Calculated properties

PET-MAD-S 1.6 (machine-learned potential) gives Hg<sub>10</sub>SSe<sub>8</sub>Te [Cm] a compression modulus of 45 GPa.
DFT-PBE predicts that Sn3GeO8 [Cmmm] (-3% uniaxial strain along [001]) has a conduction-band effective mass of 0.19 m_e.
DFT-PBEsol predicts that Mg<sub>2</sub>TlAlCl<sub>8</sub> [Cmmm] (1.5 GPa) has an atomic volume of 23.3 Å^3/atom.
DFT-PBEsol predicts that CaZrCo<sub>4</sub>Si<sub>4</sub> [C2/m] (-0.75% strain applied along the [010] axis) has an atomic volume of 13.7 Å^3/atom.